Calculated properties

Ru in P63/mmc, Mg-C pair (Mg on Ru's site and interstitial C), 96-site supercell / RPBE on rescaled r2SCAN geometries (remark: not checked against measurements; the interaction reaches far, so further shells and periodic images may matter) / binding energy of the lowest-energy configuration found (positive = attractive): 0.289 eV
ZrSi2 in Cmcm, free-standing 0.59 nm diameter [100] nanowire, 6 atoms per repeat, as Zr2Si4 / PBEsol on rescaled r2SCAN geometries (remark: this method missed its lab check on elements' work functions) / work function Φ: 3.84 eV
anti-aligned CdI₂ bilayer in the AbC AcB registry, sites labeled bottom to top, uppercase for anions and lowercase for cations / r2SCAN+rVV10 / vdW gap d_vdW (atomic plane to atomic plane): 3.494 Å / interlayer shear mode frequency in the rigid-layer approximation: 11.4 1/cm / interlayer breathing frequency ωLB in the rigid-layer model: 22.1 1/cm
an extra Ni atom in amorphous ZrO2, charge 0, mean over cells / DFT (r2SCAN) (remark: not checked against measurements; a learned potential made the glass) / barrier to diffuse 10 Å from its lowest-energy site: 1.82 eV
SiO₂(101) (α-cristobalite, 4.9 single silanols/nm²), gain peak (mostly the C-C stretch of CH3 bonded to C) in the infrared difference spectrum (after less before, reacting groups only, field normal to the surface, 20 cm-1 line width) of the step O-HfCl3* + tBuOH → O-HfCl2(OtBu)* + HCl (earlier: HfCl4 binds at O-H and loses Cl as HCl), cell area 1.6 nm² / r2SCAN+rVV10 (remark: not checked against measurements; the product may have lower forms) / gain in integrated IR intensity per cell, taken as that of one line of matching height: 8.7 km/mol
a shorted capacitor of polar (Pca21) Hf0.5Zr0.5O2 (001) between RuAl(110) electrodes, 8 cation planes thick, ordered alloy, CsCl-type RuAl strained to fit the film, abrupt single-domain model, polarization counted from cubic fluorite, with 1/2 O removed and 1/2 F added for each outermost cation at its top interface, at the top electrode / LDA on r2SCAN+rVV10 geometries (remark: the same calculation in r2SCAN+rVV10 missed its lab check; includes any change in the interface's bonding) / change in electron Schottky barrier height on polarization reversal (P away from minus toward the electrode): -0.67 eV
hydroxylated w-ZnO(0001) with a bridging OH coverage of 5.6 nm⁻², Cl atom (bonded to B) of intact adsorbed BCl3, surface coverage 0.92 nm⁻² / r2SCAN ΔSCF on r2SCAN+rVV10 geometries (remark: its lab check passed, but had no case like this; the slab has an unscreened polarization field; the slab's own field lowers the top's lines by roughly 0.2 eV against the substrate's; at best metastable, as a reacted form is lower; a bond of the surface opens) / Cl 2p3/2 binding energy (referenced to the vacuum level of the adsorbate-free surface, calibrated to one measured line): 202.10 eV
monoclinic ZrO₂ in P2₁/c, Al_Zr-Ta_Zr complex, charge +1, spin 1/2, about C1 symmetry, nucleus: O with 1 Al at 2.07 Å and 2 Zr at 2.31 to 2.36 Å, with the most spin / r2SCAN on HSE06 geometries (remark: a lower, rearranged state exists; in a test radical the isotropic part was over 25% off the all-electron value) / Fermi contact hyperfine coupling a_iso of ¹⁷O: -96.8 MHz / ¹⁷O dipolar hyperfine coupling T (A∥ = a_iso + 2T): -119 MHz
Hf₀.₅Zr₀.₅O₂ on SiO₂ (both amorphous), O atom (bonded to 1 Zr at 1.90 Å and 1 Hf at 1.96 Å with an angle of 155°; 3.6 Å from the defect's centre; 1.3 Å into the amorphous Hf0.5Zr0.5O2 from the interface) at an O vacancy (charge 0; 2.7 Å into the amorphous Hf0.5Zr0.5O2 from the interface) in a stack / HSE06 ΔSCF (remark: atoms' shifts narrowly missed their lab check; one small model of the interface) / O 1s binding energy shift with respect to the same atom without the defect: 0.22 eV
near-interfacial nitrogen vacancy in the Si₃N₄/GaN(11̄00) system, site in the amorphous Si₃N₄ film, 3.5 Å off interface 2, CN = 3 (Si) / HISS (remark: one site in one model; a metastable level in HSE06; the defect moves or rebonds away from this site; the same calculation in HSE06 missed its lab check) / Et − Ev (0/-1), GaN: 3.24 eV
Be-Ge codoped zincblende GaN with 12.5% and 12.5% of the cations replaced, respectively, relaxed lattice parameters and positions (zero stress), one Ga₃₆Be₆Ge₆N₄₈ SQS, no configurational averaging / DFT (r2SCAN) (remark: not checked against measurements) / relative energy with respect to the wurtzite phase: -15.0 meV per formula unit
SiMe2(NMe2)2 adsorbed on bare TiN(111), ending in Ti, coverage 1.08 per nm², intact / r2SCAN+rVV10 (remark: the slab's magnetism is unchecked; the slab's magnetism is probably much exaggerated; at best metastable, as a reacted form is lower in r2SCAN+rVV10) / surface distortion energy: 0.17 eV / adsorbate contribution to the deformation energy: 0.86 eV / interaction energy between the deformed adsorbate and the deformed surface: -2.56 eV / change in nonlocal dispersion energy on adsorption: -0.84 eV
Ge(111):H (1 H per top Ge), etch step (*Ge)GeF3 + HF(g) + HF(g) → *GeH + GeF4(g) + HF(g) (HF breaking the last Ge-Ge back bond, with a second HF as the proton's relay; once the site has reacted with 2 HF), 1.25 nm² surface cell / rev-vdW-DF2//r2SCAN+rVV10 (remark: r2SCAN+rVV10 missed its lab check on barriers; other bonds change too) / activation barrier relative to the adsorbed reactants: 2.02 eV / energy of the transition state with respect to the infinitely separated reactants: 1.20 eV
RuCl₄ adsorbed on Ru/Si-terminated CsCl-type RuSi(110) precovered with 14.4 Si per nm², surface cell area 0.97 nm² / rev-vdW-DF2 (remark: this method missed its lab check on clean surfaces) / Ead (negative = bound): -4.13 eV / change in adsorption energy relative to the clean surface (positive = weaker binding): 0.22 eV
bare Ga₂O₃(010) in its β phase, ordered monolayer of the amine C18H39N (R-NH2 → RNH2*, R = octadecyl), grafting density 2.91 molecules/nm², 2 per simulation cell / optB88-vdW on rev-vdW-DF2 geometries (remark: not checked against measurements; the uncoated surface has a lower, rebuilt form; includes a rearrangement of the surface) / ΔE_rxn per molecule (vs uncoated surface + gas, negative if favourable): -3.72 eV
near-interfacial arsenic vacancy in the HfO₂/GaAs(110) system, GaAs side of interface 1 (upper (110) face, against HfO₂), 3.1 Å deep, coordinated by 4 Ga / hybrid DFT (HSE06) (remark: one site in one model; shallow levels aren't counted; the defect moves or rebonds away from this site) / lowest-energy charge state with the Fermi level at the GaAs valence band edge: 1 e / q(EF = E_CBM), GaAs: -3 e
the reaction SiH3Cl* → SiH3* + Cl* on Ni/Si-terminated NiSi(111) precovered with 1.9 (EtCp) per nm², 1.54 nm² cell / harmonic transition-state theory on r2SCAN+rVV10//rev-vdW-DF2 (remark: the same calculation in rev-vdW-DF2 missed its lab check on clean surfaces' barriers; an adsorbed state may be short-lived) / 200 °C forward rate constant, log10(k/s⁻¹): 9.9 / 300 °C forward rate constant, log10(k/s⁻¹): 10.3 / 400 °C forward rate constant, log10(k/s⁻¹): 10.5
anatase TiO₂ in I4₁/amd, Cr_Ti center, charge 0, spin 1, about C2v symmetry, nucleus: O with 1 Cr at 1.77 Å and 2 Ti at 2.04 Å, 1.77 Å from the atom with the most spin / hybrid DFT (HSE06) / Fermi contact hyperfine coupling a_iso of ¹⁷O: 6.53 MHz / ¹⁷O dipolar hyperfine coupling T (A∥ = a_iso + 2T): 7.41 MHz / oxygen-17 quadrupole coupling constant (QCC): 1.33 MHz / asymmetry of the EFG tensor: 0.17 / Voronoi spin population of the atom: -0.096 electrons / s-orbital spin population in the atom's PAW sphere: -0.003 electrons
bare 4H-SiC(112̄0), etch step CHF3(g) → CF2 (on 1 C and 1 Si) + F (on 1 Si) + H (on 1 C) (CHF3 breaking its C-F bond), 1.07 nm² surface cell / transition-state theory on rev-vdW-DF2//r2SCAN+rVV10 (remark: not checked against measurements; other bonds change too) / log10 of the gas-surface reaction rate per open site in s⁻¹ at 1 Torr and 250 °C, gas phase as the initial state: 4.2 / log10 of the gas-surface reaction rate per open site in s⁻¹ at 1 Torr and 600 °C, gas phase as the initial state: 3.5 / common logarithm of the elementary-step rate constant in s⁻¹ at 25 °C, referenced to the adsorbed state: 11.5 / common logarithm of the elementary-step rate constant in s⁻¹ at 250 °C, referenced to the adsorbed state: 11.9 / common logarithm of the elementary-step rate constant in s⁻¹ at 600 °C, referenced to the adsorbed state: 12.2
hexagonal La₂O₃ in P3̄m1, Si_La-Hᵢ complex, charge +1, spin 1/2, about C1 symmetry, nucleus: La with 7 O at 2.33 to 2.80 Å and 1 H at 2.79 Å, with the most spin / DD-PBE0 on HSE06 geometries (remark: hardly checked against measurements for such a metal; this charge is never the stable one; probably depends on the cell's size; the orbital term is left out, and may be large; the isotropic part lacks core polarization) / isotropic hyperfine constant a_iso of ¹³⁹La: 61.5 MHz / anisotropic ¹³⁹La hyperfine coupling constant b (A∥ = a + 2b): 12.8 MHz
gaseous FeCpMe(CO)2, name: dicarbonyl(cyclopentadienyl)(methyl)iron / binary-encounter-Bethe (BEB) theory on Hartree-Fock orbitals with an ωB97M-V threshold (remark: not checked against measurements) / electron-impact total ionization cross section (TICS) at 50 eV: 19.0 Å² / electron-impact total ionization cross section (TICS) at 70 eV: 20.9 Å² / electron-impact total ionization cross section (TICS) at 100 eV: 21.1 Å² / electron-impact total ionization cross section (TICS) at 200 eV: 17.9 Å² / electron-impact total ionization cross section (TICS) at 500 eV: 11.1 Å² / electron-impact total ionization cross section (TICS) at 1000 eV: 6.87 Å²
reaction Hf(N(CH3)2)4(g) + SiH2Cl2(g) → HfSi(s) + 4 CH3NCH2(g) + 2 H2(g) + 2 HCl(g) / rev-vdW-DF2 (remark: this method missed its lab check, putting depositions too far uphill) / electronic contribution to the reaction energy: 6.46 eV / ΔG_rxn (200 °C, each gas at 1 bar): 1.89 eV / ΔG_rxn (300 °C, each gas at 1 bar): 1.08 eV / ΔG_rxn (400 °C, each gas at 1 bar): 0.27 eV
one Nb atom on free-standing monolayer InSe with one Se vacancy in the upper face / r2SCAN+rVV10 (remark: not checked against measurements; a trap on the path costs more to leave; from below, a trap on the path costs more to leave; the highest hop lies on one face, not in the crossing; assumes that the spin changes freely) / crossing barrier from the upper face to the lower face, with the landed adatom as initial state: 1.57 eV / Ea for penetration of the sheet from below, from the landing site: 0.63 eV
antipolar Pbca Hf₀.₅Zr₀.₅O₂ co-doped with 6.25% Al on the cation sublattice and 3.12% Cl on the anion sublattice, relaxed lattice parameters and positions (zero stress), one Hf₁₅Zr₁₅Al₂O₆₂Cl₂ SQS, no configurational averaging / HSE06 on r2SCAN+rVV10 geometries (remark: not checked against measurements) / energy relative to the polar orthorhombic Pca2_1 phase: 18.3 meV per formula unit
reaction Ni(EtCp)2(g) + 2 SiH3N(CH3)2(g) → NiSi2(s) + 2 cyclo[C(CHCH3)CHCHCHCH](g) + 2 HN(CH3)2(g) + 3 H2(g) / r2SCAN+rVV10//rev-vdW-DF2 (remark: this method missed its lab check, putting depositions too far uphill) / electronic contribution to the reaction energy: 1.15 eV / ΔG_rxn (200 °C, each gas at 1 bar): -1.50 eV / ΔG_rxn (300 °C, each gas at 1 bar): -2.00 eV / ΔG_rxn (400 °C, each gas at 1 bar): -2.50 eV
pristine (101̄0) face of GaN, ordered monolayer of the thiol C11H24OS (R-SH → RS* + H*, R = 11-hydroxyundecyl, H* on a surface anion), grafting density 4.06 molecules/nm², 2 per simulation cell / r2SCAN+rVV10 on rev-vdW-DF2 geometries (remark: not checked against measurements) / ΔE_rxn per molecule (vs uncoated surface + gas, negative if favourable): -3.91 eV
missing O atom with N added, near the boundary of amorphous HfO₂ on amorphous SiO₂, 2.0 Å deep in a-HfO₂, measured from interface 1 / hybrid DFT (HSE06) (remark: one site in one model) / spin-only total magnetic moment of the supercell, charge state +3: 0.00 μ_B / distance from the N atom to its nearest bonded neighbor, O, in the +3 charge state: 1.403 Å / intrinsic atomic orbital charge, N atom, q = +3: -0.18 e
one F atom on free-standing graphene with a divacancy rebuilt as three pentagons and three heptagons / rev-vdW-DF2 on r2SCAN+rVV10 geometries (remark: barely checked against measurements) / Eb (most stable site, vs. free atom, positive when bound): 3.15 eV / deepest-site binding energy relative to ½ F₂ (negative if favourable): -1.98 eV / deepest-site energy referenced to an adatom on the defect-free sheet: -1.26 eV
bare α-Al2O3(1-102), ordered monolayer of the thiol C18H38S (R-SH → RS* + H*, R = octadecyl, H* on a surface anion), 2.74 molecules per nm², 2 per cell / r2SCAN+rVV10 on rev-vdW-DF2 geometries (remark: this kind of calculation missed its lab check; such changes were mostly too negative) / work function change upon coating (vacuum level shift, no band bending): 0.20 eV
orthorhombic (Pca2_1) ZrO₂(001) ferroelectric capacitor with Mo(110) electrodes at zero bias, abrupt single-domain model, 10 cation planes across the film, bcc Mo lattice-matched to the film by strain, cubic fluorite as the polarization reference / PBEsol on r2SCAN+rVV10 geometries (remark: not checked against measurements) / internal electric field along the film normal (positive along the polarization): -0.1 MV/cm
amorphous In-Zn oxide (In:Zn = 2:1), O atom (bonded to 1 In and 3 Zn; 3.53 Å from the defect) at interstitial H (charge +1; as a hydroxyl; nearest metals Zn at 2.4 Å, Zn at 2.5 Å, In at 2.6 Å, Zn at 2.6 Å and Zn at 3.0 Å) / DFT (r2SCAN) (remark: such values missed their lab check; a learned potential made the glass) / C_Q(¹⁷O): 1.85 MHz / asymmetry ηQ of the quadrupole coupling tensor: 0.80
gas-phase conversion of SiF(OCH₃)₃ to Si(OCH₃)₄ via protonolysis by CH₃OH with release of HF / transition-state theory with Eckart tunneling on PBE0-D3(BJ)//ωB97X-D3(BJ) (remark: the same calculation in ωB97M-V missed its lab check on rates) / common logarithm of the high-pressure limiting rate coefficient in cm³ molecule⁻¹ s⁻¹ at 100 °C: -28.0 / common logarithm of the high-pressure limiting rate coefficient in cm³ molecule⁻¹ s⁻¹ at 200 °C: -25.2 / common logarithm of the high-pressure limiting rate coefficient in cm³ molecule⁻¹ s⁻¹ at 300 °C: -23.4 / common logarithm of the high-pressure limiting rate coefficient in cm³ molecule⁻¹ s⁻¹ at 400 °C: -22.1